DFT results

Mg₂Hf₂CuP₄ [P6̄m2, #187]
functional: r²SCAN
formation energy: -0.93 eV atom⁻¹